C1 (CaF2-type) NiSi2 with As substituted on Si sites at the Σ11 (113)[1-10] symmetric tilt grain boundary (one solute atom per 0.72 nm²) was studied in DFT-r2SCAN (remark: not checked against measurements), where its impurity segregation energy at the most favourable site with respect to a substitutional lattice site in bulk NiSi2 (negative = exothermic) equals -0.58 eV.